DFT results

Crystal & Space group & System & Theory & Computed band gap [eV] \\
\hline
CaCl$_6$SbTl & P312 & - & HSE06 & 3.98 \\
N$_2$NbO$_4$Sr$_2$Ta & P4bm & - & HSE12s & 2.82 \\
NOY$_8$ & C2 & +3% biaxial strain in the (010) plane, other dimensions held & vdW-DF2 & 0.00 \\
GeSe$_5$Sn$_4$ & I4 & - & HSE06 & 0.65 \\